Calculated properties

Within HSE, Ge2PbCl7F (Cm) is found to have a theoretical smallest direct gap of 3.281 eV and a harmonic average of the effective mass of holes over crystal directions of 1.909 m₀.
tetragonal Ge2 O7 Pb2 Zn1 (P-42_1m) was studied in HSE, where its theoretical smallest direct gap equals 3.588 eV.